First-principles data

We ran DFT (PBEsol) on monoclinic Cr7S8 (C2/m) (remark: not the ground state) and found that its density of states within about 0.4 eV of the Fermi level is 0.746 states/eV per atom, its spin polarisation near the Fermi level is -0.16 % and its largest spin moment on one atom is 2.459 μB.
When monoclinic Cd6SSe4Te (C2/m) is calculated with revTPSS, the density of states within about 0.4 eV of the Fermi level is 0.313 states/eV per atom.
We ran WC on tetragonal GePt3 (I4/mcm) (at 9 GPa) (remark: doubtful: the average over energy may be far from the value at the Fermi level itself, and can even change the other way) and found that its density of states within about 0.4 eV of the Fermi level is 0.345 states/eV per atom.
When orthorhombic NiRu2 (Pnma) is calculated with vdW-DF-C09, the density of states within about 0.4 eV of the Fermi level is 1.197 states/eV per atom.
We ran r2SCAN meta-GGA on monoclinic Al2Fe8Si (C2/m) (spins ferromagnetic) and found that its density of states within about 0.4 eV of the Fermi level is 0.641 states/eV per atom, its spin polarisation near the Fermi level is -34.92 % and its largest spin moment on one atom is 2.477 μB.
We ran DFT-LDA on monoclinic Mn6S3SeTe2 (Cm) and found that its density of states within about 0.4 eV of the Fermi level is 0.781 states/eV per atom, its spin polarisation near the Fermi level is -53.58 % and its largest spin moment on one atom is 4.466 μB.
When tetragonal Fe7Pd9 (I4/mmm) is calculated with HSE06 hybrid DFT (remark: not the ground state), the density of states within about 0.4 eV of the Fermi level is 0.201 states/eV per atom, the spin polarisation near the Fermi level is 12.22 % and the largest spin moment on one atom is 3.647 μB.
When orthorhombic AsIn6N3P2 (Pmm2) is calculated with vdW-DF-C09, the density of states within about 0.4 eV of the Fermi level is 0.210 states/eV per atom.